compound; space group; system; method; remark; result
amorphous mixed oxide of indium, gallium and zinc in the atomic proportions 1:1:4; -; "In atom (bonded to 4 O and 1 H; to 4 O without the defect; 2.10 Å from the defect) at an O vacancy holding two H (charge 0; as two H on metals; the missing O was bonded to 1 In, 1 Ga and 2 Zn; nearest metals Ga at 1.8 Å, Zn at 2.1 Å, In at 2.4 Å, Zn at 2.6 Å and Ga at 3.3 Å)"; r²SCAN; "not checked against measurements; a learned potential made the glass; with the core hole its sign may differ"; "initial-state In 1s binding-energy shift (relative to its element's mean in the defect-free film) 0.42 eV; initial-state In 1s binding-energy shift (relative to the same atom without the defect) -0.11 eV"
the gas-phase ligand exchange TaH2Br3 + AlH3 → TaH3Br2 + AlH2Br; -; -; ωB97M-V//ωB97X-D3(BJ); not checked against measurements; transition-state enthalpy at 298 K (relative to the separated reactants, singlet path, step 1 of 2) -109.3 kJ/mol
hydroxylated anatase TiO₂ (001) facet with 4.7 singly coordinated OH groups per nm²; -; "surface Ti atom (bonded to 6 O; 1.5 Å below the adsorbate-free surface's top heavy atom) beside intact adsorbed SiHCl3, areal coverage of 0.78 per square nanometer"; r2SCAN ΔSCF on r2SCAN+rVV10 geometries; "its lab check passed, but had no case like this; the real surface's full reconstruction is left out; less sure for a transition metal in a compound"; "core-level Ti 2p3/2 binding-energy shift (relative to the substrate's own line) -0.16 eV; initial-state part of the Ti 2p3/2 shift (relative to the substrate's own line) -0.41 eV; final-state (screening) part of the Ti 2p3/2 shift (relative to the substrate's own line) 0.25 eV"
dissociation step *CH₃OH → *CH₃ + *OH on O/Mo(110) with 8.0 O atoms per nm² already on the surface; -; 1.12 nm² of surface per periodic cell; rev-vdW-DF2; "this method missed its lab check on clean surfaces' barriers; any barrier to entering the layer is left out"; energy of the transition state relative to the gas-phase reactant 0.26 eV
the gas-phase silylation HfI4 + Si2Cl6 → Hf(SiCl3)I3 + SiCl3I; -; -; PBE0-D3(BJ)//ωB97X-D3(BJ); "not checked against measurements; an atom bridges the metal and another atom in the product"; reaction enthalpy at 298 K 105.7 kJ/mol
Si(100)-(2×1) surface made up of H–Si–Si–OH dimers with all OH groups on one side of the row; -; those unreacted O-H bonds that were held in place (3 per cell) around the step O-H* + SiMe3(NMe2) → O-SiMe3* + HNMe2, cell covering 1.2 square nanometres; finite-field PBEsol; "not checked against measurements; each bond is taken as a local mode"; summed infrared intensity of their stretches (before the step, field normal to the surface) 51 km/mol
reaction Pt(CH3)(Cp)* → Pt(CH3)* + (Cp)* on Pt(111); -; -; rev-vdW-DF2; "this method missed its lab check; an adsorbate's ring lies on the surface, and has nearly left its metal; the saddle has no imaginary mode on a rigid slab"; activation barrier from the adsorbed reactant 0.41 eV
Si₀.₅Ge₀.₅(100)-p(2×2) (clean, asymmetric-dimer model); -; intact adsorbed RuCp2, areal coverage of 0.82 per square nanometer; r2SCAN on r2SCAN+rVV10 geometries; "one random arrangement of the alloy; partly dissociated, with a bond stretched by over 18%"; shift of the vacuum level by the adsorbate (relative to the adsorbate-free surface) -1.38 eV
tantalum diboride (TaB₂); P6/mmm; Zr incorporated on the Ta sublattice (Zr_Ta); optB86b-vdW on r2SCAN geometries; not checked against measurements; solution energy (against bulk Zr and bulk Ta) -1.27 eV
amorphous Ga-Zn oxide (Ga:Zn = 5:1); -; "O atom (bonded to 3 Ga; 3.49 Å from the defect) at interstitial H (charge -1; as a hydroxyl; nearest metals Ga at 2.3 Å, Ga at 2.4 Å, Ga at 2.4 Å, Zn at 2.7 Å and Ga at 3.1 Å)"; r²SCAN; "such values missed their lab check; a learned potential made the glass; metals trap two of the electrons; includes a lasting rearrangement of the glass"; "quadrupole coupling C_Q of ¹⁷O 5.36 MHz; field-gradient asymmetry η 0.49"
the reaction SiCl2N(CH3)2* → N(CH3)2* + SiCl2* on Sc/Si-terminated ScSi(010) (axes c < a < b); -; -; optB88-vdW//rev-vdW-DF2; not checked against measurements; reaction energy (each species adsorbed separately) -0.21 eV
(101) face of alpha-cristobalite SiO₂ carrying 4.9 hydroxyls per square nanometre as single silanols; -; "surface O atom (bonded to H and Si, and to Mg of the adsorbate; level with the adsorbate-free surface's top heavy atom; one of 2 alike) beside the adsorbed product of the step O-Mg(C5H5)* + O3 → O-Mg(C5H5O3)* (earlier: MgCp2 binds at O-H and loses Cp as CpH), areal coverage of 0.61 per square nanometer"; HSE06 ΔSCF on r2SCAN+rVV10 geometries; "its lab check passed, but had no case like this; the product may have lower forms"; "core-level O 1s binding energy (from the vacuum level of the adsorbate-free surface, calibrated to one measured line) 539.06 eV; core-level O 1s binding-energy shift (relative to the substrate's own line) 1.10 eV"